Calculated properties

We ran Boltzmann equation in r2SCAN, with Na's mass set to 6 on natisite-type Na2TiGeO5 (temperature: 300, mass of: Na, mass: 6.0) and found that its mean phonon Γ/ω at 300 K (r2SCAN BTE, atomic mass of one species altered) is 14.85 %.
We ran Boltzmann equation in r2SCAN+rVV10, with Te's mass set to 28.1 on Sc2SiTe (R-3m) (temperature: 300, mass of: Te, mass: 28.1) and found that its mean phonon Γ/ω at 300 K (r2SCAN BTE, atomic mass of one species altered) is 0.53 %, its relative coherence contribution to the lattice thermal conductivity at 300 K (BTE, r2SCAN, one element's mass changed) is 0.53 %, its 4-phonon to total scattering rate ratio τ_4ph⁻¹/τ_tot⁻¹ for heat-carrying modes with one element's mass rescaled (phonon BTE, r2SCAN, 300 K) is 9.4 % and its phonon MFP at 50% κL accumulation at 300 K from the r2SCAN BTE with the atomic mass of one element modified is 32.5 nm.
When HgRuO4 (P2/c) (temperature: 300, mass of: Hg, mass: 65.4) is calculated with Boltzmann equation in r2SCAN+rVV10, with Hg's mass set to 65.4, the mean phonon Γ/ω at 300 K (r2SCAN BTE, atomic mass of one species altered) is 2.71 %, the relative coherence contribution to the lattice thermal conductivity at 300 K (BTE, r2SCAN, one element's mass changed) is 7.21 %, the 4-phonon to total scattering rate ratio τ_4ph⁻¹/τ_tot⁻¹ for heat-carrying modes with one element's mass rescaled (phonon BTE, r2SCAN, 300 K) is 9.3 % and the phonon MFP at 50% κL accumulation at 300 K from the r2SCAN BTE with the atomic mass of one element modified is 13.5 nm.
When Ac6NpO12 (R-3) (temperature: 300, grain: 50, mass of: Ac, mass: 164.9) is calculated with Boltzmann equation in r2SCAN, with Ac's mass set to 164.9, the mean phonon Γ/ω at 300 K (r2SCAN BTE, atomic mass of one species altered) is 2.15 %, the relative coherence contribution to the lattice thermal conductivity at 300 K (BTE, r2SCAN, one element's mass changed) is 8.16 %, the 4-phonon to total scattering rate ratio τ_4ph⁻¹/τ_tot⁻¹ for heat-carrying modes with one element's mass rescaled (phonon BTE, r2SCAN, 300 K) is 4.2 % and the phonon MFP at 50% κL accumulation at 300 K from the r2SCAN BTE with the atomic mass of one element modified is 47.9 nm.
When BeZnPb2As4 (I-4) (temperature: 300, mass of: Pb, mass: 72.6) is calculated with Boltzmann equation in r2SCAN, with Pb's mass set to 72.6, the mean phonon Γ/ω at 300 K (r2SCAN BTE, atomic mass of one species altered) is 0.67 %, the relative coherence contribution to the lattice thermal conductivity at 300 K (BTE, r2SCAN, one element's mass changed) is 0.40 %, the 4-phonon to total scattering rate ratio τ_4ph⁻¹/τ_tot⁻¹ for heat-carrying modes with one element's mass rescaled (phonon BTE, r2SCAN, 300 K) is 11.1 % and the phonon MFP at 50% κL accumulation at 300 K from the r2SCAN BTE with the atomic mass of one element modified is 218.7 nm.
When Y2SiSe (I41/amd) (temperature: 300, grain: 20, mass of: Si, mass: 79.0) is calculated with Boltzmann equation in r2SCAN, with Si's mass set to 79, the mean phonon Γ/ω at 300 K (r2SCAN BTE, atomic mass of one species altered) is 0.34 %, the relative coherence contribution to the lattice thermal conductivity at 300 K (BTE, r2SCAN, one element's mass changed) is 1.76 %, the 4-phonon to total scattering rate ratio τ_4ph⁻¹/τ_tot⁻¹ for heat-carrying modes with one element's mass rescaled (phonon BTE, r2SCAN, 300 K) is 15.4 % and the phonon MFP at 50% κL accumulation at 300 K from the r2SCAN BTE with the atomic mass of one element modified is 50.8 nm.
We ran Boltzmann equation in r2SCAN, with Eu's mass set to 61.7 on Li2EuGeS4 (I-42m) (temperature: 300, mass of: Eu, mass: 61.7) and found that its mean phonon Γ/ω at 300 K (r2SCAN BTE, atomic mass of one species altered) is 1.91 %, its relative coherence contribution to the lattice thermal conductivity at 300 K (BTE, r2SCAN, one element's mass changed) is 4.79 %, its 4-phonon to total scattering rate ratio τ_4ph⁻¹/τ_tot⁻¹ for heat-carrying modes with one element's mass rescaled (phonon BTE, r2SCAN, 300 K) is 7.8 % and its phonon MFP at 50% κL accumulation at 300 K from the r2SCAN BTE with the atomic mass of one element modified is 17.0 nm.
When Ca3Tm2Ge3O12 garnet (temperature: 300, grain: 20, mass of: Tm, mass: 45.0) is calculated with Boltzmann equation in r2SCAN, with Tm's mass set to 45, the mean phonon Γ/ω at 300 K (r2SCAN BTE, atomic mass of one species altered) is 1.80 % and the 4-phonon to total scattering rate ratio τ_4ph⁻¹/τ_tot⁻¹ for heat-carrying modes with one element's mass rescaled (phonon BTE, r2SCAN, 300 K) is 6.7 %.
We ran Boltzmann equation in r2SCAN+rVV10, with As's mass set to 10.8 on Cu3AsS4 (I-42m) (temperature: 300, mass of: As, mass: 10.8) and found that its mean phonon Γ/ω at 300 K (r2SCAN BTE, atomic mass of one species altered) is 3.35 %, its relative coherence contribution to the lattice thermal conductivity at 300 K (BTE, r2SCAN, one element's mass changed) is 3.19 %, its 4-phonon to total scattering rate ratio τ_4ph⁻¹/τ_tot⁻¹ for heat-carrying modes with one element's mass rescaled (phonon BTE, r2SCAN, 300 K) is 15.5 % and its phonon MFP at 50% κL accumulation at 300 K from the r2SCAN BTE with the atomic mass of one element modified is 164.1 nm.
When Y4Al2O (I4/mmm) (temperature: 300, grain: 20, mass of: O, mass: 1.0) is calculated with Boltzmann equation in r2SCAN, with O's mass set to 1, the mean phonon Γ/ω at 300 K (r2SCAN BTE, atomic mass of one species altered) is 6.27 %, the relative coherence contribution to the lattice thermal conductivity at 300 K (BTE, r2SCAN, one element's mass changed) is 2.92 %, the 4-phonon to total scattering rate ratio τ_4ph⁻¹/τ_tot⁻¹ for heat-carrying modes with one element's mass rescaled (phonon BTE, r2SCAN, 300 K) is 15.3 % and the phonon MFP at 50% κL accumulation at 300 K from the r2SCAN BTE with the atomic mass of one element modified is 51.6 nm.
We ran Boltzmann equation in r2SCAN+rVV10, with Li's mass set to 52 on LiCrBr4 (P2/c) (temperature: 300, mass of: Li, mass: 52.0) and found that its mean phonon Γ/ω at 300 K (r2SCAN BTE, atomic mass of one species altered) is 2.63 %, its relative coherence contribution to the lattice thermal conductivity at 300 K (BTE, r2SCAN, one element's mass changed) is 8.39 %, its 4-phonon to total scattering rate ratio τ_4ph⁻¹/τ_tot⁻¹ for heat-carrying modes with one element's mass rescaled (phonon BTE, r2SCAN, 300 K) is 11.3 % and its phonon MFP at 50% κL accumulation at 300 K from the r2SCAN BTE with the atomic mass of one element modified is 18.1 nm.
We ran Boltzmann equation in r2SCAN+rVV10, with Li's mass set to 35.5 on wurtzite lithium chloride (temperature: 300, grain: 20, mass of: Li, mass: 35.5) and found that its mean phonon Γ/ω at 300 K (r2SCAN BTE, atomic mass of one species altered) is 2.65 %.
When Mg4VO5 (C2/m) (temperature: 300, mass of: V, mass: 24.3) is calculated with Boltzmann equation in r2SCAN, with V's mass set to 24.3, the mean phonon Γ/ω at 300 K (r2SCAN BTE, atomic mass of one species altered) is 0.61 %, the relative coherence contribution to the lattice thermal conductivity at 300 K (BTE, r2SCAN, one element's mass changed) is 2.11 %, the 4-phonon to total scattering rate ratio τ_4ph⁻¹/τ_tot⁻¹ for heat-carrying modes with one element's mass rescaled (phonon BTE, r2SCAN, 300 K) is 8.7 % and the phonon MFP at 50% κL accumulation at 300 K from the r2SCAN BTE with the atomic mass of one element modified is 38.3 nm.
We ran Boltzmann equation in r2SCAN, with Ba's mass set to 87.6 on CaFe2O4-type BaGd2O4 (temperature: 300, mass of: Ba, mass: 87.6) and found that its mean phonon Γ/ω at 300 K (r2SCAN BTE, atomic mass of one species altered) is 2.60 %, its relative coherence contribution to the lattice thermal conductivity at 300 K (BTE, r2SCAN, one element's mass changed) is 9.07 %, its 4-phonon to total scattering rate ratio τ_4ph⁻¹/τ_tot⁻¹ for heat-carrying modes with one element's mass rescaled (phonon BTE, r2SCAN, 300 K) is 5.7 % and its phonon MFP at 50% κL accumulation at 300 K from the r2SCAN BTE with the atomic mass of one element modified is 27.1 nm.
We ran Boltzmann equation in r2SCAN+rVV10, with Hg's mass set to 112.4 on HgInAsSe (R3m) (temperature: 300, grain: 20, mass of: Hg, mass: 112.4) and found that its mean phonon Γ/ω at 300 K (r2SCAN BTE, atomic mass of one species altered) is 5.70 %, its relative coherence contribution to the lattice thermal conductivity at 300 K (BTE, r2SCAN, one element's mass changed) is 4.87 %, its 4-phonon to total scattering rate ratio τ_4ph⁻¹/τ_tot⁻¹ for heat-carrying modes with one element's mass rescaled (phonon BTE, r2SCAN, 300 K) is 42.5 % and its phonon MFP at 50% κL accumulation at 300 K from the r2SCAN BTE with the atomic mass of one element modified is 12.9 nm.
We ran Boltzmann equation in r2SCAN, with C's mass set to 100 on Hf3PdC (Cmcm) (temperature: 300, mass of: C, mass: 100.0) and found that its mean phonon Γ/ω at 300 K (r2SCAN BTE, atomic mass of one species altered) is 0.50 %, its relative coherence contribution to the lattice thermal conductivity at 300 K (BTE, r2SCAN, one element's mass changed) is 1.20 %, its 4-phonon to total scattering rate ratio τ_4ph⁻¹/τ_tot⁻¹ for heat-carrying modes with one element's mass rescaled (phonon BTE, r2SCAN, 300 K) is 4.9 % and its phonon MFP at 50% κL accumulation at 300 K from the r2SCAN BTE with the atomic mass of one element modified is 28.1 nm.